[HSE] S on Si's site with added H near the interface of SiO2 on Si0.75Ge0.25(001) strained to Si, 3.9 Å into the Si0.75Ge0.25 from interface 1 (remark: one site in one model; not checked against measurements): H dissociation energy to an interstitial site 8.3 Å into Si0.75Ge0.25, E_F at E_V of Si0.75Ge0.25 (positive if bound) = 1.62 eV, E_b (positive = bound) vs. H_i at 8.3 Å depth in Si0.75Ge0.25, E_F = (E_V + E_C)/2 of Si0.75Ge0.25 = 2.07 eV, binding energy of H (positive for bound) referenced to the H interstitial 8.3 Å deep in Si0.75Ge0.25, E_F at the conduction-band minimum of Si0.75Ge0.25 = 1.38 eV